Compound	Space group	Theory	Result
TaTcS4	Pm	r2SCAN+rVV10	exfoliation energy 22.7 meV/Å²; exfoliation energy 67 meV/atom; layer ionisation energy 5.95 eV
triclinic TaMo4S10	P1	r2SCAN+rVV10	exfoliation energy 26.1 meV/Å²; exfoliation energy 78 meV/atom; layer states at Fermi level 0.30 per eV per atom; layer work function 6.06 eV; layer thickness between outermost nuclei 3.10 Å